When the gas-phase dissociative electron attachment e⁻ + Co(MeCp)H → Co(MeCp)⁻ + H is calculated with r²SCAN-D4//ωB97X-D3(BJ) (remark: not checked against measurements), the thermochemical threshold energy at 0 K is 2.10 eV.
When the dipolar dissociation (DD) channel e⁻ + WO3 → O⁻ + [WO2]⁺ + e⁻ (gas phase) is calculated with CCSD(T)//ωB97X-D3(BJ) (remark: not checked against measurements), the thermochemical threshold energy at 0 K is 13.41 eV.
When substitutional Al on the Hf site in the TiN(001)/m-HfO2(010)/TiN(001) metal–insulator–metal stack (10.7 Å from the electrode's outer plane at interface 1, in the monoclinic HfO2, at a site bonded to 7 O, 9.4×10¹³ per cm²) is calculated with LAK (remark: one site in one model), the charge state at the electrode's Fermi level is -1 e, the number of Bader electrons that the electrode gains from the defect is -0.47 and the Bader charge of the Al atom is 2.60 e.
When the gas-phase reaction [Cu(NMe2)]2 → 2 Cu(NMe2) is calculated with a collision-limit estimate on ωB97M(2)//PBE0-D3(BJ) (remark: not checked against measurements), the log10 of an upper bound on the high-pressure rate constant in s⁻¹ (200 °C) is -10.1, the log10 of an upper bound on the high-pressure rate constant in s⁻¹ (300 °C) is -4.9 and the log10 of an upper bound on the high-pressure rate constant in s⁻¹ (400 °C) is -1.3.
We ran DFT-r2SCAN on the platinum–hydrogen complex (Pt_Si–H_i) in Si (net spin 1 μB at charge 0 and 0 μB at charge -1) (remark: the spin is unsure; the carrier changes its orbital on the way; such barriers missed their lab check, and real ones can be far lower) and found that its Marcus capture barrier (electron capture at charge 0) is 0.03 eV and its Marcus capture barrier (hole capture at charge -1) is 0.38 eV.
When an O atom (bonded to 1 Ga and 3 Zn; 3.41 Å from the defect) at interstitial H (charge +1; as a hydroxyl; nearest metals Zn at 2.3 Å, Ga at 2.4 Å, Ga at 2.7 Å, Zn at 2.8 Å and Zn at 3.2 Å) in a-In–Ga–Zn–O with cation ratio In:Ga:Zn = 1:1:4 is calculated with DFT-r2SCAN (remark: not checked against measurements; a learned potential made the glass; includes a lasting rearrangement of the glass; without the cell's charged background, about 0.2 eV higher per unit of positive charge; with the core hole its sign may differ), the initial-state O 1s binding-energy shift (relative to its element's mean in the defect-free film) is 0.15 eV and the initial-state O 1s binding-energy shift (relative to the same atom without the defect) is 0.24 eV.
When the etch step *RuCl3 + *Cl → RuCl4(g) (the Ru is an adatom, and takes Cl from the terrace) on Cl-covered Ru(0001) (1.0 Cl atoms per nm² on the terrace) (1.01 nm² cell) is calculated with rev-vdW-DF2//r²SCAN+rVV10 (remark: not checked against measurements; a structure isn't fully relaxed; the open-shell product is less sure), the desorption energy of the gaseous product (from its lowest adsorbed form found) is 6.35 eV.
When a single Zr adatom on suspended graphene containing a H-passivated divacancy, one H on each of its 4 edge atoms (where it lands) is calculated with r²SCAN+rVV10, the Bader charge of Zr is 1.78 e, the Hirshfeld moment of Zr is 0.00 μB, the net spin moment is 0 μB, the shortest Zr-H distance is 2.22 Å and the shortest Zr-C distance is 2.24 Å.
When Ga adatom on free-standing 1L 1H-MoS2 with a V_Mo + 3V_S defect complex of adjacent sites, cut from the upper face is calculated with HSE06+rVV10 on r²SCAN+rVV10 geometries (remark: not checked against measurements; a trap on the path costs more to leave; from below, a trap on the path costs more to leave; leaving the opening costs more), the barrier to pass through the sheet from where it lands (from above) is 0.18 eV and the barrier to pass through the sheet from where it lands (from below) is 0.11 eV.
When the reaction Si-O + NH3 → Si-NH2 + H-O of one molecule with one Si-O bond in non-crystalline SiO2 (at one 1.63 Å bond picked for a low transition state, with the attacked Si bonded to 4 O, and the leaving O to 2 Si at an angle of 143° to the bond) is calculated with r²SCAN+rVV10 (remark: barely checked against measurements; a learned potential made the glass; other bonds change too; probably about 0.2 eV too low, to judge by coupled cluster on molecules; includes the molecule's move from another atom, where it may react more easily), the activation barrier (from the molecule's lowest state beside the bond) is 0.99 eV.
We ran HSE06 (relaxed in HSE06) on F interstitial in amorphous In-Ga-Zn-O (In:Ga:Zn = 4:1:1) (at a site where it rests at charge -1 as a fluoride ion, with F bonded to In at 2.18 Å, In at 2.20 Å, Zn at 2.23 Å, Fermi level at the conduction band minimum, against ½F2) (remark: a learned potential made the glass; not checked against measurements; one site in one model) and found that its formation energy (charge -1) is -3.11 eV.
We ran HSE06 on r²SCAN geometries on an O atom (neighbours Ga at 1.80 Å (which has 3 O), Zn at 1.98 Å (4 O), In at 2.12 Å (5 O); 2.98 Å from the defect) at an O vacancy (charge +1; the missing O was bonded to 1 In, 1 Ga and 2 Zn; nearest metals Ga at 2.0 Å, Zn at 2.1 Å, Zn at 2.3 Å, In at 2.6 Å and Ga at 3.3 Å) in a-In–Ga–Zn–O with cation ratio In:Ga:Zn = 3:1:2 (remark: not checked against measurements; a learned potential made the glass; this form is never the stable one in HSE06) and found that its isotropic ¹⁷O hyperfine coupling is -52.5 MHz, its principal ¹⁷O hyperfine value (smallest in size) is -35.8 MHz, its principal ¹⁷O hyperfine value (middle in size) is -36.5 MHz and its principal ¹⁷O hyperfine value (largest in size) is -85.1 MHz.
We ran r²SCAN+rVV10 on the etch step *Pt + *O → PtO(g) (the Pt is an adatom, and takes O from the terrace) on O-covered Pt(111) (0.9 O atoms per nm² on the terrace) (1.07 nm² cell) (remark: not checked against measurements; its electronic state is in doubt) and found that its activation barrier is 0.60 eV.
When defect complex of an oxygen vacancy and an added nitrogen atom near the a-Al2O3/a-SiO2 heterointerface (0.6 Å into the amorphous Al2O3 from interface 1) is calculated with HISS (remark: one site in one model; a lower structure may be missing; not checked against measurements), the binding energy (positive if bound) relative to a free N atom (Fermi level at mid-gap of amorphous Al2O3) is 4.57 eV.
We ran DFT-r2SCAN on an In atom (neighbours O at 2.05, 2.06, 2.15, 2.20 and 2.33 Å; nearest metal Ga at 3.17 Å; 5.07 Å from the defect) at an O vacancy (charge +1; the missing O was bonded to 2 Ga and 1 Zn; nearest metals Ga at 1.8 Å, Ga at 1.9 Å, Zn at 2.7 Å, Ga at 3.5 Å and Zn at 3.6 Å) in a-In–Ga–Zn–O with cation ratio In:Ga:Zn = 1:3:2 (remark: a learned potential made the glass; this form is never the stable one in HSE06) and found that its net s spin on the atom (in its PAW sphere) is 0.002 electrons, its net p spin on the atom (in its PAW sphere) is 0.003 electrons and its net d spin on the atom (in its PAW sphere) is 0.001 electrons.
When substitutional Sn on the Ni site 0.7 Å below the Ni-terminated δ-Ni2Si(100) surface (axes b < a < c, Sn relaxes off the site) is calculated with rev-vdW-DF2 (remark: this method missed its lab check on pure metals; the clean slab may be magnetic), the substitution energy (Sn taken from solid α-Sn, Ni returned to ferromagnetic solid Ni) is -0.08 eV.
We ran DFT-r2SCAN on an O atom (bonded to 3 Ga; 3.75 Å from the defect) at interstitial H (charge -1; as a hydroxyl; nearest metals Zn at 2.4 Å, In at 2.6 Å, In at 3.0 Å, Ga at 3.2 Å and Ga at 3.2 Å) in amorphous InGaZnO4 of low density (5.24 g/cm³) (remark: not checked against measurements; a learned potential made the glass; metals trap two of the electrons, and in HSE06 such forms are almost never as stable as charge +1; includes a lasting rearrangement of the glass; without the cell's charged background, about 0.2 eV higher per unit of positive charge; with the core hole its sign may differ) and found that its initial-state O 1s binding-energy shift (relative to its element's mean in the defect-free film) is 0.69 eV and its initial-state O 1s binding-energy shift (relative to the same atom without the defect) is 0.04 eV.
We ran r²SCAN+rVV10 on a Cl atom (bonded to S; one of 2 alike) of intact adsorbed SOCl2 on bare Rh(111) slab (coverage 1.01 per nm²) (remark: at best metastable, as a reacted form is lower) and found that its bond length Cl-S is 2.16 Å and its height above the adsorbate-free surface's top heavy atom is 3.3 Å.
We ran RPBE on the (338)[1-10] symmetric tilt grain boundary in C11b MoSi2 (remark: not checked against measurements) and found that its work of separation is 2.61 J/m².
When gaseous CS⁺ (doublet, cation of: carbon monosulfide) is calculated with ωB97X-D3(BJ), the zero-point energy is 0.091 eV and the harmonic wavenumber is 1471 cm-1.
We ran DFT (LDA) on wurtzite-structure GaN containing 4.17 at.% lithium and 4.17 at.% phosphorus relative to total cations (stress-free, one quasi-random Ga44Li2P2N48 cell, single domain) (remark: not checked against measurements) and found that its piezoelectric constant e33 is 0.80 C/m², its piezoelectric constant e31 is -0.46 C/m², its piezoelectric constant e15 is -0.31 C/m² and its piezoelectric constant e31,f of a clamped film is -0.66 C/m².
We ran ωB97M-V//r²SCAN+rVV10 on SiH2Cl2 adsorbed on fluorinated β-Ga2O3(010), with 2.9 terminal F and 8.7 bridging F per nm² (coverage 0.73 per nm², intact) (remark: not checked against measurements; the surface is metastable, as it has a lower form; at best metastable, as a reacted form is lower in r2SCAN+rVV10) and found that its adsorption energy (negative if bound) is -0.84 eV.
We ran optB88-vdW//rev-vdW-DF2 on MoO(OH)Cl* → MoO(OH)* + Cl* on the Mo/N-terminated β-Mo2N(001) surface (remark: this method puts whole depositions too far uphill) and found that its reaction energy (each species adsorbed separately) is -0.29 eV.
When a Ga atom (bonded to 4 O at 1.84 to 1.89 Å) in a-In–Ga–Zn–O with cation ratio In:Ga:Zn = 4:2:3 (defect-free, quenched sample 1) is calculated with DFT-r2SCAN (remark: such values missed their lab check; a learned potential made the glass), the quadrupole coupling C_Q of ⁷¹Ga is -17.9 MHz and the field-gradient asymmetry η is 0.74.